DFT results

formula & symmetry & system & method & result \\
\hline
CoW$_{2}$ & #140 & - & WC & density of states within about 0.2 eV of the Fermi level 0.865 states/eV per atom \\
AlAg$_{6}$Cd & #187 & - & r2SCAN+D3(BJ) & density of states within about 0.2 eV of the Fermi level 0.321 states/eV per atom \\
Ta3FeRh2 & P4/mmm & on the lattice of Hf3FeRh2 & r2SCAN & density of states within about 0.2 eV of the Fermi level 1.024 states/eV per atom; spin polarisation near the Fermi level 16.04 %; largest spin moment on one atom 2.175 μB \\
NiCoZrSi$_{2}$ & #119 & +2% [001] uniaxial strain & OFR2 & density of states within about 0.2 eV of the Fermi level 0.550 states/eV per atom; spin polarisation near the Fermi level 17.49 %; largest spin moment on one atom 0.584 μB; energy relative to the unstrained cell 3.198 meV/atom; uniaxial stress, positive in tension 4.189 GPa \\